First-principles data

Task: estimate the r2SCAN result for an O atom (bonded to 2 Ga and 1 Zn; 3.23 Å from the defect) at an O vacancy (charge +2; the missing O was bonded to 1 In, 1 Ga and 2 Zn; nearest metals Zn at 2.2 Å, In at 2.5 Å, Ga at 2.7 Å, Zn at 3.0 Å and In at 3.5 Å) in amorphous InGaZnO4 quenched at 3 K/ps (remark: not checked against measurements; a learned potential made the glass; includes a lasting rearrangement of the glass; without the cell's charged background, about 0.2 eV higher per unit of positive charge; with the core hole its sign may differ).
Answer: initial-state O 1s binding-energy shift (relative to its element's mean in the defect-free film) 0.35 eV and initial-state O 1s binding-energy shift (relative to the same atom without the defect) 0.50 eV